Simulation summary

collision-limit rate theory on PW6B95-D3(BJ)//ωB97X-D3(BJ) run on gas-phase ligand-exchange reaction TaBr5 + Al(CH3)2Cl → TaBr4Cl + Al(CH3)2Br (remark: not checked against measurements; no saddle was found, and the real rate may be far lower) finished: log10 rate constant (upper bound, cm3 molecule-1 s-1, 100 °C, high-P limit) = -9.8, log10 rate constant (upper bound, cm3 molecule-1 s-1, 200 °C, high-P limit) = -9.7, log10 rate constant (upper bound, cm3 molecule-1 s-1, 300 °C, high-P limit) = -9.7, log10 rate constant (upper bound, cm3 molecule-1 s-1, 400 °C, high-P limit) = -9.6
HSE06 on r²SCAN geometries run on amorphous InGaZnO_x (In/Ga/Zn molar ratio 1/2/1), Ga atom (bonded to 5 O; 3.27 Å from the defect) at an O vacancy (charge +2; the missing O was bonded to 2 Ga and 1 Zn; nearest metals Zn at 2.1 Å, Ga at 2.7 Å, Ga at 2.9 Å, Ga at 3.3 Å and Ga at 3.3 Å) (remark: such values missed their lab check; a learned potential made the glass; includes a lasting rearrangement of the glass) finished: ⁷¹Ga QCC (C_Q) = 11.2 MHz
HSE06 run on zincite (zinc monoxide), arsenic-for-zinc substitution, q = +2, S = 1/2, approximately C_3v symmetry (remark: this charge is never the stable one) finished: total spin population on the As atoms = 0.22 electrons, total spin population on the O atoms = 0.70 electrons, total spin population on the Zn atoms = 0.08 electrons
transition-state theory on optB88-vdW//r²SCAN+rVV10 (no better than guessing on published processes) run on bare W(110) versus amorphous Si3N4 with 4.3 NH2 and 4.3 NH per nm², initial uptake of bis(cyclopentadienyl)dimethylhafnium with no inhibitor, precursor at 10 Pa (remark: r2SCAN+rVV10 missed its lab check on sticking probabilities; first steps on ideal surfaces, not a film's selectivity; one patch of a glass that a learned potential made; the slab has a lower form; this approach missed its lab check on selectivity; uptake on W(110) may be too high) finished: log10 of the uptake rate ratio of W(110) to Si3N4 at 150 °C = 7.0, log10 of the uptake rate ratio of W(110) to Si3N4 at 250 °C = 7.0, log10 of the uptake rate ratio of W(110) to Si3N4 at 350 °C = 7.0
HSE06-D3(BJ)//r²SCAN+rVV10 with a CCSD(T) cluster correction run on α-cristobalite SiO2(101) at a single-silanol coverage of 4.9 groups/nm², etch step (*O)2Si(OH)2 + HF(g) → (*O)SiF(OH)2 + *OH (HF breaking the Si-O back bond; once the site has reacted with 1 H2O), periodic slab with a lateral area of 1.63 nm² (remark: r2SCAN+rVV10 missed its lab check on barriers) finished: activation energy from the adsorbed state = 1.52 eV, ΔE‡ measured from the separated reactants = 0.94 eV, reverse barrier height = 1.29 eV
RPBE on rescaled rev-vdW-DF2 geometries run on substitutional Ta at the Ti site 1.8 Å below the Si-terminated C54-TiSi2(111) surface, cell edges a₀ < b₀ < c₀ (remark: the same calculation in rev-vdW-DF2 missed its lab check on pure metals; the clean surface is partly reconstructed) finished: substitutional energy of Ta at the Ti site (μ_Ta and μ_Ti from the pure solids) = 0.40 eV, segregation energy relative to the equivalent site 4.7 Å below the surface (negative if this site is favored) = 0.16 eV
r²SCAN run on a Ga vacancy with added 3 H near the interface of amorphous Al2O3 on amorphous InGaZnO4, 0.4 Å into the amorphous InGaZnO4 from interface 1 (remark: one site in one model; shallow levels aren't counted; includes a wider rearrangement of the stack) finished: energetically favored charge state with the Fermi level at the top of the valence band of amorphous InGaZnO4 = 4 e, stable charge state at the CBM of amorphous InGaZnO4 = 0.00 e
HISS run on V_O defect in the interface region of a-ZrO2 on a-Al2O3, distance to interface 1 = 0.1 Å, in a-Al2O3, nearest neighbors 1 × Al, 2 × Zr (remark: one site in one model; a metastable level in HSE06; the glass itself may hold the carrier; a nearby site is lower; a lower state of another sort isn't counted; the same calculation in HSE06 missed its lab check) finished: Et − Ev (0/-1), a-ZrO2 = 4.99 eV